DFT results

bare molybdenum(110) versus amorphous SiO2, OH coverage 4.1 nm⁻², initial uptake of triethylaluminium with no inhibitor, p_precursor = 10 Pa
functional: transition-state theory on rev-vdW-DF2//r2SCAN+rVV10 (no better than guessing on published processes)
remark: this method missed its lab check on sticking probabilities; first steps on ideal surfaces, not a film's selectivity; one patch of a glass that a learned potential made; the slab has a lower form; this approach missed its lab check on selectivity; uptake on Mo(110) may be too high
log10[uptake rate on Mo(110) / uptake rate on SiO2] at 150 °C: 0.0
log10[uptake rate on Mo(110) / uptake rate on SiO2] at 250 °C: 0.0
log10[uptake rate on Mo(110) / uptake rate on SiO2] at 350 °C: 0.1